DFT results

crystal	symmetry	system	theory	remark	result
amorphous In-Ga-O with In:Ga = 1:2	-	O atom (bonded to 2 In and 1 Ga; to 2 In and 2 Ga without the defect; 2.48 Å from the defect) at an O vacancy holding two H (charge +2; as one H on metal and a hydroxyl; the missing O was bonded to 2 Ga; nearest metals Ga at 1.8 Å, Ga at 2.0 Å, Ga at 2.7 Å, In at 3.3 Å and In at 3.5 Å)	LAK on r2SCAN geometries	such values missed their lab check; a learned potential made the glass	¹⁷O quadrupole coupling constant (C_Q) -3.29 MHz
HCO* on O-precovered Ru(0001), 11.8 O nm⁻²	-	surface cell area 1.02 nm²	r2SCAN+rVV10//rev-vdW-DF2	the same calculation in rev-vdW-DF2 missed its lab check on clean surfaces	formation energy (gas-phase references: CH4, H2O, H2) 1.99 eV
ordered Hf0.5Zr0.5O2	Pc	Ti substitutional on Hf neighboring a N substitutional on O, polar orthorhombic phase, Hf and Zr in alternate (001) planes, charge +3, at a 3-fold site of O, C1 symmetry, local vibrational mode: the only one	DFT (r2SCAN)	-	kinetic energy distribution (KED) fraction for the N atom in the defect 0.60; squared amplitude of the normalised mass-weighted eigenvector on one O atom at a distance of 1.44 Å from the defect N 0.22; squared amplitude of the normalised mass-weighted eigenvector on one O atom at a distance of 1.45 Å from the defect N 0.16
Ti2N	P42/mnm	interstitial He, under 1 bar of He, if no compound forms	DFT (r2SCAN)	not checked against measurements	log₁₀ ceq (dissolved He atoms per host atom, T = 100 °C) -48.5; log₁₀ ceq (dissolved He atoms per host atom, T = 400 °C) -29.4; log₁₀ ceq (dissolved He atoms per host atom, T = 800 °C) -20.5
shorted FeCAP made of (001)-oriented Pca21 Hf0.5Zr0.5O2 and (100)-oriented, oxygen-terminated IrO2 electrodes	-	8 cation planes thick, ordered alloy, rutile IrO2 strained to fit the film, abrupt single-domain model, polarization counted from cubic fluorite, with 1/2 O added for each outermost cation at its top interface, polarized toward the top interface	LDA on r2SCAN+rVV10 geometries	not checked against measurements; an electrode reconstructed; the reference film became distorted at an interface; includes any change in the interface's reconstruction	uncorrected reaction energy for adding oxygen to the stoichiometric interface from O2 at 0 K -1.30 eV per O added
wurtzite GaN	P63mc	Mn on Ga's site next to a vacancy of N, charge +3, spin 2, about Cs symmetry, nucleus: Mn with 3 N at 1.88 to 1.91 Å, part of the defect and with the most spin	hybrid DFT (HSE06)	-	∫(ρ↑ − ρ↓) dV over the atom's Voronoi cell 3.905 electrons; Ns↑ − Ns↓ in the atom's PAW sphere 0.061 electrons; p contribution to the site's PAW-sphere spin magnetisation 0.043 electrons; d-orbital spin population in the atom's PAW sphere 3.622 electrons
monoclinic HfO2	P21/c	Sc on Hf's site next to interstitial H, charge -1, spin 1/2, about C1 symmetry, nucleus: O with 4 Hf at 2.11 to 2.28 Å, 2.19 Å from the atom with the most spin	PBEsol on HSE06 geometries	this charge is never the stable one	isotropic ¹⁷O HFCC -4.46 MHz; anisotropic ¹⁷O hyperfine coupling constant b (A∥ = a + 2b) -6.71 MHz; e²qQ/h for ¹⁷O -0.44 MHz; ∫(ρ↑ − ρ↓) dV over the atom's Voronoi cell 0.071 electrons
La on Hf's site near the interface of monoclinic HfO2(001) on amorphous SiO2	-	in monoclinic HfO2, 0.9 Å from interface 2, at a 7-O coordinated site	DFT (r2SCAN)	one site in one model; a metastable level in HSE06; involves a charge at which the stack's own anions bond to each other; the same calculation in HSE06 missed its lab check	ε(+1/0) − E_VBM (monoclinic HfO2) 0.56 eV
amorphous In-Ga-Zn-O (In:Ga:Zn = 3:2:1)	-	O atom (of those within 4 Å) whose 1s level changes most at an O vacancy (charge +2)	LAK on r2SCAN geometries	such values missed their lab check; a learned potential made the glass; some sites aren't minima in HSE06; some sites include a lasting rearrangement of the glass	size of the quadrupole coupling C_Q of ¹⁷O, mean over the 3 sites where it's bonded to 3 In 4.51 MHz; mean absolute nuclear quadrupole coupling constant C_Q of oxygen-17 across the 4 sites bonded to 3 indium and 1 gallium neighbours 2.58 MHz; size of the quadrupole coupling C_Q of ¹⁷O, mean over the 3 sites where it's bonded to 4 In 3.06 MHz; mean absolute nuclear quadrupole coupling constant C_Q of oxygen-17 across the 3 sites bonded to 1 indium and 2 gallium neighbours 5.70 MHz; average absolute quadrupolar coupling constant C_Q of O-17, 5 sites bonded to 1 In, 1 Ga and 1 Zn 4.35 MHz; average absolute quadrupolar coupling constant C_Q of O-17, 3 sites bonded to 1 In, 1 Ga and 2 Zn 3.26 MHz
Mo(110) with half a monolayer of O adsorbed at three-fold hollows in a (2×1) pattern	-	C atom (in C4H10O3P; bonded to 3 H and C) of reacted BuPO3H2 (split into C4H10O3P (on Mo) and H (on O)), surface concentration Γ = 0.55 nm⁻²	PBEsol ΔSCF on r2SCAN+rVV10 geometries	its lab check passed, but had no case like this; other products may be lower; the hole is probably overscreened in this small cell	C 1s binding energy (referenced to the Fermi level, calibrated to one measured line) 285.05 eV
SiGe (F-43m) with Zn on 3.12% of the Ge sites (7.3×10²⁰ cm⁻³)	-	ordered alloy, periodic array of neutral dopants, at the undoped r2SCAN lattice, no spin-orbit coupling	TASK on r2SCAN geometries	the same calculation in HSE06 missed its lab check	theoretical band-gap change ΔEg for jellium hole doping of the pure host to the same carrier concentration 0.035 eV; optical effective mass of the undoped host with the same number of holes in a jellium background 0.323 m₀; unscreened ħω_p (undoped host, same hole concentration in jellium) 2.50 eV
Ge on Si's site near the interface of HfO2/SiO2 on Si(001)	-	0.7 Å into the amorphous SiO2 from interface 2, the first interface of SiO2 with HfO2, at a site bonded to 4 O	DFT (r2SCAN)	one site in one model; one charge is only metastable; includes a wider rearrangement of the stack; not converged with the cell's size; the same calculation in HSE06 missed its lab check	(0/-2) charge transition level above the Si VBM -0.14 eV; (-1/-2) charge transition level above the Si VBM -0.59 eV
unfunctionalized AlN(10-10)	-	ordered monolayer of the carboxylic acid C12H22O2 (R-COOH → RCOO* + H*, R = undec-10-enyl, H* on a surface anion), surface density 2.59 molecules per nm², 2 in each cell	rev-vdW-DF2	this kind of calculation missed its lab check; such tilts were far too large	average chain tilt angle with respect to the surface normal 64.5 degrees
single Pb adatom on the Ir(100) surface	-	-	r2SCAN+rVV10	-	adatom–Ir bond length (shortest) at the lowest-barrier diffusion transition state 2.71 Å; elevation above the unadsorbed surface's outermost atom at the activated state of the easiest hop 2.34 Å; atoms-in-molecules (AIM) charge at the saddle point of the minimum-barrier hop 0.67 e; adatom local spin magnetic moment, magnitude, by Hirshfeld analysis at the saddle of the minimum-barrier hop 0.00 μB
Ta2N	P-31m	B in an interstitial position, competing low-energy geometry, B_N plus the kicked-out N in an off-lattice position, B coordination: 6 Ta + 1 N, d(B–nearest ideal N site) = 0.13 Å	r2SCAN+rVV10 on rescaled r2SCAN geometries	not checked against measurements; the lowest interstitial has a host atom off its site, which may take a high barrier to reach	E − E_min, E_min being r2SCAN's most stable B site (6 Ta neighbours, host N off its ideal sites), without zero-point correction 0.07 eV
ScAl	Pm-3m	Os substitutional on Al	DFT (r2SCAN)	-	Bader charge on Os -2.72 e; μ(Os) 0 μB; V_rel -7.3 Å3; nearest Os–Sc separation 2.85 Å; nearest Os–Al separation 3.36 Å
m-ZrO2	-	Sc substitutional on Zr neighboring a C substitutional on O, charge +1, spin 1, on the O site with 3 Zr at a mean 2.09 Å, about C1 symmetry, nucleus: Zr with 6 O at 2.04 to 2.33 Å and 1 C at 2.46 Å, 2.46 Å from the atom with the most spin	hybrid DFT (HSE06)	the isotropic part is numerically unsure by about 3 MHz; the isotropic part lacks core polarization	isotropic hyperfine parameter a for zirconium-91 -29.0 MHz
V2N	P-31m	C trapped at a vacancy of V, C next to 6 V, host N displaced off the lattice sites, including the vacancy's formation, C taken from diamond, removed V referred to the pure element	DFT (r2SCAN)	not checked against measurements; a site further from the vacancy may bind it more	dissolution energy neglecting zero-point vibrations 2.64 eV
amorphous In-Ga-Zn-O (In:Ga:Zn = 1:1:2)	-	In atom (bonded to 5 O at 2.07 to 2.20 Å), undefected host, quenched structure no. 8	r2SCAN with semicore states	such values missed their lab check, which had only other elements; a learned potential made the glass	QCC C_Q for In-115 259 MHz
cubic Y2O3	Ia-3	vacancy of O next to a vacancy of Y, charge 0, spin 1/2, on the Y site with 6 O at a mean 2.28 Å, about C1 symmetry, nucleus: Y with 6 O at 2.19 to 2.32 Å, 2.28 Å from the atom with the most spin	hybrid DFT (HSE06)	this charge is never the stable one; the isotropic part lacks core polarization	⁸⁹Y hyperfine A-tensor eigenvalue of smallest magnitude 7.32 MHz; intermediate-magnitude principal component of A(⁸⁹Y) 7.47 MHz; ⁸⁹Y principal hyperfine coupling constant (largest in magnitude) 7.96 MHz
Pd2Si	P-62m	Na substitutional on Pd, most favorable crystallographically distinct site	PBEsol on r2SCAN geometries	not checked against measurements	solution energy of Na relative to bulk Na and bulk Pd 1.12 eV
Ga2O3 with an amorphous structure	-	O atom (bonded to 3 Ga; 2.72 Å from the defect) at an O vacancy (charge 0; the missing O was bonded to 2 Ga; nearest metals Ga at 1.4 Å, Ga at 1.6 Å, Ga at 2.7 Å, Ga at 3.6 Å and Ga at 3.6 Å)	DFT (r2SCAN)	such values missed their lab check; a learned potential made the glass	¹⁷O quadrupole coupling constant (C_Q) 4.04 MHz; EFG asymmetry parameter η 0.62
exchange reaction AlH(CH3)Cl(g) + AlH3(g) → AlH2Cl(g) + AlH2(CH3)(g)	-	-	ωB97X-D3(BJ)	-	S(products) − S(reactants) at 298 K and 1 bar 8.1 J/(mol K); zero-point vibrational energy contribution to the heat of reaction 0.9 kJ/mol
VSi2	P6222	bromine trapped by the vanadium vacancy, Br coordinated by 4 V and 8 Si, one Si displaced from its site onto the V sublattice, vacancy formation energy included, Br referenced to Br2 gas and removed V to elemental V	DFT (r2SCAN)	not checked against measurements	dissolution energy neglecting zero-point vibrations 7.37 eV; dissolution energy including zero-point vibrational energy 7.40 eV